DFT results

We ran HSE06 hybrid DFT on a C3≡Si• dangling bond near the SiO2/4H-SiC(11-20) interface (0.8 Å into the 4H-SiC from interface 2, total charge +1, reaction: Si-H + H on an anion → bare Si + H2) (remark: one path at one site in one model; the H2 is bound to the site; this method missed its lab check) and found that its energy of the initial state relative to the neutral dangling bond alone, H2 in the gas and a hole at the valence edge of 4H-SiC is -2.30 eV, its energy of the transition state relative to the neutral dangling bond alone, H2 in the gas and a hole at the valence edge of 4H-SiC is -1.28 eV and its energy of the final state relative to the neutral dangling bond alone, H2 in the gas and a hole at the valence edge of 4H-SiC is -1.42 eV.
We ran r2SCAN meta-GGA on a C3≡Si• dangling bond near the Al2O3/4H-SiC(0001) interface (0.8 Å into the 4H-SiC from interface 1, the Si face, (0001), of 4H-SiC against Al2O3, total charge +1, reaction: Si-H + H on an anion → bare Si + H2) (remark: one path at one site in one model; the same calculation in HSE06 missed its lab check) and found that its energy of the initial state relative to the neutral dangling bond alone, H2 in the gas and a hole at the valence edge of 4H-SiC is -2.80 eV, its energy of the transition state relative to the neutral dangling bond alone, H2 in the gas and a hole at the valence edge of 4H-SiC is -1.25 eV and its energy of the final state relative to the neutral dangling bond alone, H2 in the gas and a hole at the valence edge of 4H-SiC is -1.29 eV.